CuCs₂Sb(100) surface (Cmcm, no. 63) / band alignment in G0W0 (on r²SCAN's bands) / E_vac − E_VBM at the G0W0 level 2.07 eV / EA (G0W0) 0.09 eV
trilithium phosphide(110) surface (Fm3̄m, no. 225) / G0W0@r²SCAN, with the vacuum from r²SCAN / E_vac − E_VBM at the G0W0 level 4.94 eV / EA (G0W0) 2.23 eV